Calculated properties

[SOGGA] orthorhombic BiAgPd3Ni3 in No. 38: magnetic moment = 0.11 μB per atom
[HSE06+D3] monoclinic GeAsSe in No. 12, two-dimensional structure, 1L: valence band maximum below the vacuum level = 5.21 eV
[TASK] cubic AlAgAuY in No. 216, (110)-oriented surface, 9.5 Å thick film: work function = 3.18 eV
[DFT (PBEsol)] Mn2VNb, slab model of the (110) surface, ~10 Å thick: work function = 4.63 eV